Pb5CdSe6 [C2/m] was studied in MACE-MPA-0 (machine-learned potential), where its cell volume per atom equals 29.1 Å³ per atom.
Within DFT-LDA, Sn-site Bi in Y3RhPd2Sn3 [No. 157] (sublattice concentration 1/9) (remark: doubtful: it includes the strain energy of another functional's geometry) is found to have a substitutional energy of 0.55 eV.
Neutral antisite Ru on the Cu sublattice in Ru2NiCu [No. 123] (cell size N_atoms = 36) was studied in hybrid DFT (HSE06), where its mean density of states in a window of roughly ±0.4 eV centred on EF equals 0.818 states/eV per atom.
Si4As3NO2 [No. 1] was studied in DFT (r2SCAN), where its absorption edge at α = 10 μm⁻¹ equals 2.758 eV, its reflectance at 589 nm equals 26.34 %, its 589 nm refractive index equals 3.107, its optical extinction coefficient at a wavelength of 589 nm equals 0.053, its 193 nm refractive index equals 1.920 and its optical extinction coefficient at a wavelength of 193 nm equals 1.828.
The (010) face of Sc2Mn2Ga2C [No. 12] (film thickness 4.9 Å) was studied in DFT (PBEsol), where its WF equals 3.69 eV.
Within DFT (r2SCAN), the (110) surface of La3NOS2 [C2/m] (7.8 Å film) is found to have an electron affinity of 1.54 eV.
Within HSE06+D3, Ca4S3OCl4 [No. 5] (remark: doubtful: the cell and its end members may not have kept one structure) is found to have an enthalpy of mixing ΔH_mix from the C2/m end members CaOCl and CaSCl of -4.593 meV per atom.
Within DFT (PBEsol), HfWO4 [No. 129] is found to have a mean density of states in a window of roughly ±0.4 eV centred on EF of 0.690 states/eV per atom.